crystal	case	method	remark	⁷¹Ga quadrupolar coupling constant C_Q [MHz]
amorphous InGaZnO4 (cooled at 3 K/ps)	Ga atom (bonded to 5 O; 3.47 Å from the defect) at an O vacancy holding two H (charge +2; as one H on metal and a hydroxyl; the missing O was bonded to 2 In, 1 Ga and 1 Zn; nearest metals Ga at 1.9 Å, Zn at 2.1 Å, In at 2.3 Å, In at 2.5 Å and Zn at 3.3 Å)	LAK on r²SCAN geometries	such values missed their lab check; a learned potential made the glass	13.0